Computed values

dried amorphous SiO₂ surface with strained, exposed Si and a free OH density of 1.4 nm⁻², N atom (bonded to 2 N) of intact adsorbed benzotriazole, coverage 0.69 × 10¹⁴ cm⁻² / PBEsol ΔSCF on r²SCAN+rVV10 geometries (remark: its lab check passed, but had no case like this; one small patch, and a learned potential made the glass; the surface is metastable, as it has a lower form; less sure, as electrons probably drifted into a level that the hole pulls down) / N 1s core-level binding energy (CLBE, from the surface's pre-adsorption vacuum level, aligned to one measured peak) 407.80 eV
InGaZnO₄ with an amorphous structure, Zn atom (bonded to 5 O; 2.68 Å from the defect) at interstitial H (charge -1; as a hydroxyl; nearest metals Zn at 2.5 Å, Ga at 2.6 Å, Ga at 2.6 Å, Zn at 2.7 Å and In at 3.0 Å) / HSE06 on r²SCAN geometries (remark: such values missed their lab check; a learned potential made the glass; it may ionize in a larger cell; metals trap two of the electrons, and in HSE06 such forms are almost never as stable as charge +1; includes a lasting rearrangement of the glass) / ⁶⁷Zn quadrupole coupling constant (C_Q) 16.6 MHz